Crystal, Case, Functional, Remark, Segregation energy from a substitutional site in bulk W (negative if bound) [eV]
Ti at the Σ3 (111)[1-10] symmetric tilt grain boundary of bcc W, "X_W substitutional at the GB, distance to GB plane 2.0 Å, one X atom per 0.70 nm²", r2SCAN, this method missed its lab check, 0.10